First-principles data

| Formula | Symmetry | Case | Theory | Remark | Magnetic moment per atom [μB/atom] |
|---|---|---|---|---|---|
| monoclinic C14H24CoN2O15P4 | C2/c, no. 15 | - | PBEsol+SOC | doubtful: the run may have ended in a false, metastable or unconverged electronic or spin state | 0.02 |
| tetragonal Fe2 Nb3 W1 | P4/mmm, no. 123 | - | TM | - | 0.28 |
| tetragonal Co3 Mn3 Ni2 Pt2 | P4mm, no. 99 | - | r²SCAN | - | 1.58 |
| monoclinic Ag2 Co2 Cu1 Ni1 | C2/m, no. 12 | - | HSEsol | - | 0.80 |
| orthorhombic Co1 Gd1 Pb1 Si2 | Aem2, no. 39 | at 2.5 GPa | BEEF-vdW | - | 1.37 |
| tetragonal C2 Fe2 Sm1 | I4/mmm, no. 139 | - | GGA-PBEsol | - | 1.06 |
| orthorhombic O4 Ti1 V1 | P212121, no. 19 | - | GGA-PBEsol | - | 0.17 |
| tetragonal Fe2 In1 Ti2 | P4/mbm, no. 127 | - | GGA-PBEsol | - | 0.49 |
| tetragonal Ag1 Gd2 Zn1 | P4/mmm, no. 123 | under biaxial strain of +1% in the (001) plane | MS-B86bl | - | 3.74 |
| tetragonal Cd1 Mn1 Si1 | P4/nmm, no. 129 | in the MgMnSi lattice | OFR2 | - | 0.67 |
| orthorhombic B4 Fe2 Ti1 | Immm, no. 71 | - | GGA-PBEsol | - | 0.39 |
| Co2Ag3Al3 | P4/mmm | at 5 GPa | HSEsol | - | 0.33 |